{"compound": "MoHoO₄F", "space_group": "P2₁/c", "method": "r²SCAN", "bulk over shear modulus": 2.26, "longitudinal sound speed [km/s]": 5.07, "transverse sound speed [km/s]": 2.68, "mean sound speed [km/s]": 2.99, "Debye temperature [K]": 372, "minimum lattice thermal conductivity [W/(m K)]": 1.0}
{"compound": "MgCoGe", "space_group": "P4/nmm", "method": "r²SCAN", "mean Bader charge (Mg) [e]": 1.59, "mean Bader charge (Co) [e]": -0.46, "mean Bader charge (Ge) [e]": -1.13}
{"compound": "Pt₂FeMn", "space_group": "P4/mmm", "method": "r²SCAN", "resistivity times mean free path along worst axis [×10⁻¹⁶ Ω m²]": 17.6, "spin polarisation of current [%]": 0.0}
{"compound": "Au₃RhNb₁₂", "space_group": "Pmmm", "method": "r²SCAN", "interband ε2 (0.5 eV)": 133, "interband ε2 (0.75 eV)": 92, "interband ε2 (1 eV)": 66, "interband ε2 (1.25 eV)": 50, "interband ε2 (1.5 eV)": 44, "interband ε2 (2 eV)": 33}
{"compound": "SrPdAuSi2", "space_group": "I-4m2", "method": "r²SCAN", "colour CIELAB (L*)": 76, "colour CIELAB (a*)": -2, "colour CIELAB (b*)": 14, "colour CIELAB (C*)": 14}
{"compound": "BiAlAu₆", "space_group": "P4/mmm", "method": "r²SCAN", "absorption of a small sphere in water (400 to 700 nm) [μm²/μm³]": 17, "absorption of a small sphere in water (700 to 1350 nm) [μm²/μm³]": 2.9}
{"compound": "Bi₂Pd₃S₂", "space_group": "I2₁3", "method": "r²SCAN", "field gradient Vzz (Bi) [×10²¹ V/m²]": 35.0, "field gradient's asymmetry (Bi)": 0.00, "quadrupole coupling size (Bi) [MHz]": 357, "highest NQR line (Bi) [MHz]": 59.5, "field gradient Vzz (S) [×10²¹ V/m²]": -0.55, "field gradient's asymmetry (S)": 0.00}
{"compound": "Ag₂CuCa₅", "space_group": "Pbam", "method": "r²SCAN", "mean Bader charge (Ca) [e]": 1.26, "mean Bader charge (Cu) [e]": -2.27, "mean Bader charge (Ag) [e]": -2.01}
{"compound": "MgSc₂Y₃", "space_group": "P4/mmm", "method": "r²SCAN", "formation energy [eV/atom]": 0.02}
{"compound": "CaBaAsF", "space_group": "P4/nmm", "method": "r2SCAN+rVV10", "hole mass (in the ab plane) [m_e]": 3.1}
{"compound": "Hf₄MnN₅", "space_group": "I4/m", "method": "r²SCAN", "nearest neighbours (Hf–N) [Å]": 2.23, "nearest neighbours (Mn–N) [Å]": 2.25}
{"compound": "Nb₄TaTi₃", "space_group": "Immm", "method": "r²SCAN", "electrons per atom (filled shells, Ti 3d)": 2.8, "band centre from the Fermi level (filled shells, Ti 3d) [eV]": -1.21, "electrons per atom (filled shells, Ta 5d)": 4.0, "band centre from the Fermi level (filled shells, Ta 5d) [eV]": -1.58, "electrons per atom (filled shells, Nb 4d)": 4.4, "band centre from the Fermi level (filled shells, Nb 4d) [eV]": -1.65}
{"compound": "Cr₂NbV₃P₆O₂₄", "space_group": "P1", "method": "r2SCAN+U", "elastic constant (C44) [GPa]": 59.2, "elastic constant (C55) [GPa]": 60.9, "elastic constant (C66) [GPa]": 57.7, "elastic constant (C14) [GPa]": 3.5, "elastic constant (C15) [GPa]": -13.2, "elastic constant (C16) [GPa]": -2.5}
{"compound": "SnCrAsO₆", "space_group": "P4₂nm", "method": "r2SCAN+U", "electron density of states mass [m_e]": 0.37, "effective density of conduction states at 300 K [per cm³]": 5.6e+18, "distance to the next conduction band of its spin [eV]": 0.81, "hole mass [m_e]": 12, "hole density of states mass [m_e]": 10, "effective density of valence states at 300 K [per cm³]": 8.4e+20}
{"compound": "Ta5WAs2", "space_group": "Immm", "method": "r²SCAN", "remark": "metallic, and in good metals electrons carry most of the heat", "bulk over shear modulus": 2.49, "longitudinal sound speed [km/s]": 4.57, "transverse sound speed [km/s]": 2.34, "mean sound speed [km/s]": 2.62, "Debye temperature [K]": 299, "minimum lattice thermal conductivity [W/(m K)]": 0.76}
{"compound": "C₁₄H₁₉NO₃", "space_group": "P2₁", "method": "r2SCAN+rVV10", "nearest neighbours (H–O) [Å]": 0.98, "nearest neighbours (C–H) [Å]": 1.08, "nearest neighbours (C–O) [Å]": 1.24, "nearest neighbours (C–N) [Å]": 1.34, "nearest neighbours (C–C) [Å]": 1.39}
{"compound": "Rh₃Hf₂Mg₂", "space_group": "R3̄m", "method": "r²SCAN", "formation energy [eV/atom]": -0.73}
{"compound": "Ru₃Nb₂Ge₂", "space_group": "R3m", "method": "r²SCAN", "energy above hull [meV/atom]": 0.0, "cohesive energy [eV/atom]": 6.11, "density [g/cm³]": 9.49}
{"compound": "Ag₂TlLiBr₆", "space_group": "R3", "method": "r2SCAN+rVV10", "mean Bader basin volume (Li) [Å³]": 4.0, "mean Bader basin volume (Tl) [Å³]": 19.8, "mean Bader basin volume (Ag) [Å³]": 20.5, "mean Bader basin volume (Br) [Å³]": 33.8}
{"compound": "U₂CaO₆", "space_group": "Immm", "method": "r2SCAN+U", "electrons per atom (filled shells, U 6d)": 1.5, "band centre from the valence band top (filled shells, U 6d) [eV]": -4.52, "electrons per atom (filled shells, U 5f)": 2.5, "band centre from the valence band top (filled shells, U 5f) [eV]": -1.90, "electrons per atom (filled shells, O 2p)": 4.7, "band centre from the valence band top (filled shells, O 2p) [eV]": -3.27}
{"compound": "ZnPt₂Pd₅", "space_group": "Pbam", "method": "r²SCAN", "resistivity times mean free path along worst axis [×10⁻¹⁶ Ω m²]": 10.3}
{"compound": "C₁₅H₁₂ClNO₂", "space_group": "C2", "method": "r2SCAN+rVV10", "elastic constant (C46) [GPa]": 0.2}
{"compound": "MgPd5Au6", "space_group": "Cmmm", "method": "r²SCAN", "states at Fermi level with spin-orbit coupling [per eV per atom]": 0.37}
{"compound": "CaB₉N", "space_group": "R3̄m", "method": "r2SCAN shifted to the HSE06 gap", "refractive index at long wavelengths": 2.73, "electronic permittivity": 7.47, "refractive index at 589 nm": 2.89, "birefringence at long wavelengths": 0.147, "birefringence at 589 nm": 0.255, "onset of direct absorption at 1 per μm [eV]": 2.04}
{"compound": "elpasolite AlLiNa₂H₆", "method": "r²SCAN", "elastic constant (C11) [GPa]": 70.5, "elastic constant (C12) [GPa]": 20.3, "elastic constant (C44) [GPa]": 36.2}
{"compound": "Ba₂GeSe₂S₂", "space_group": "P2₁/m", "method": "r2SCAN+rVV10", "bulk over shear modulus": 2.27, "longitudinal sound speed [km/s]": 3.26, "transverse sound speed [km/s]": 1.72, "mean sound speed [km/s]": 1.92, "Debye temperature [K]": 186, "minimum lattice thermal conductivity [W/(m K)]": 0.40}
{"compound": "LaPtAl5", "space_group": "P4/mmm", "method": "r²SCAN", "reflectance (450 nm) [%]": 53, "reflectance (550 nm) [%]": 51, "reflectance (633 nm) [%]": 51, "reflectance (650 nm) [%]": 51}
{"compound": "CuAuZn4", "space_group": "C2/m", "method": "r²SCAN", "shear modulus [GPa]": 30.4, "Young's modulus [GPa]": 84.2, "Poisson ratio": 0.38, "density [g/cm³]": 10.3, "hydrostatic bulk modulus [GPa]": 122, "universal anisotropy index": 5.6}
{"compound": "AuNbZr₂", "space_group": "P4/mmm", "method": "r²SCAN", "calculated band gap with spin-orbit coupling [eV]": 0.00}
{"compound": "Nd5Si3C", "space_group": "P63/mcm", "method": "r²SCAN", "resistivity times mean free path along worst axis [×10⁻¹⁶ Ω m²]": 81.8}
{"compound": "BaSrCmNbO₆", "space_group": "P1̄", "method": "r²SCAN", "calculated least direct gap [eV]": 2.63}
{"compound": "MnCuFr₂Cl₆", "space_group": "I4/mmm", "method": "r2SCAN+U+rVV10", "magnetic moment [μB/atom]": 0.40}